Calculated properties

r2SCAN meta-GGA gives a substitutional mercury impurity at the cadmium site (next to 4 S) in trigonal ordered Cd0.25Zn0.75S0.75Se0.25 (space group P3m1) (on 1 of 8 sublattice sites) a ΔE_sub of 1.21 eV.
r2SCAN meta-GGA predicts that orthorhombic Ti3V2Al (space group Cmmm) has a crystallographic density D_x of 4.879 g/cm^3, a ⟨d_NN⟩ of 2.627 Å, a length of lattice vector a of 4.540 Å, a unit cell dimension b of 12.73 Å, a lattice parameter c of 3.210 Å and an average bond length from V to its 8 closest atoms of 2.696 Å.